DFT results

Task: estimate the rev-vdW-DF2//r²SCAN+rVV10 result for the reaction SiH2Cl2(g) → SiHCl2* + H* (dissociative adsorption) at the two atoms of one dimer (bare Ge and bare Ge) on clean Si(001) 2×1 surface terminated by two atomic layers of Ge (2.36 nm² cell) (remark: r2SCAN+rVV10 missed its lab check on barriers).
Answer: forward reaction barrier from the adsorbed state 0.73 eV, transition-state energy relative to the separated reactants 0.31 eV, barrier for the reverse reaction 1.65 eV and max(E<sub>j</sub> − E<sub>i</sub>) over all states i and later states j of the reaction path 0.73 eV

Q: What does PBE0-D3(BJ) on r²SCAN+rVV10 geometries give for one NO molecule in Si<sub>28</sub>B<sub>6</sub>P<sub>4</sub>O<sub>75</sub> model of BPSG with three B and two P for every 14 Si (at one cell's bottleneck, in a ring of 5 Si, 1 B, 1 P and 7 O atoms, centred 1.95 Å from the nearest atom of the undisturbed glass, closest contact N to O 2.36 Å) (remark: not checked against measurements; the glass is a bond-switching model; the search can miss sites where the gas takes an electron or reacts)?
A: The energy barrier for permeation from the gas phase to the highest saddle point on the most favourable path through the glass is 0.68 eV and the diffusion activation energy E<sub>D</sub> (maximum along the most favourable pathway through the glass, measured from the most stable site) is 0.92 eV.